Calculated properties

amorphous InGaZnO4 of low density (5.24 g/cm³), In atom (with a share of the trapped electrons; neighbours O at 2.13, 2.14 and 2.29 Å; nearest metal In at 2.92 Å; 2.65 Å from the defect) at interstitial H (charge -1; as a hydroxyl; nearest metals Zn at 2.4 Å, Ga at 2.6 Å, In at 2.6 Å, In at 2.7 Å and Ga at 2.9 Å) by r2SCAN ΔSCF (remark: not checked against measurements; a learned potential made the glass; metals trap two of the electrons, and in HSE06 such forms are almost never as stable as charge +1; without the cell's charged background, about 0.2 eV higher per unit of positive charge) -> In 3d chemical shift in binding energy, referenced to the average of all In sites in the defect-free film -0.16 eV